We ran MACE-MPA-0 (machine-learned potential) on Mo substituting for Cr in CrRh2Sb (I4/mmm) (1 in 8) and found that its substitution energy is 0.59 eV.